First-principles data

La6Ni2In2SbS13 in P3 was studied in SOGGA (remark: not the ground state), where its maximum atom-resolved spin moment equals 1.155 μB.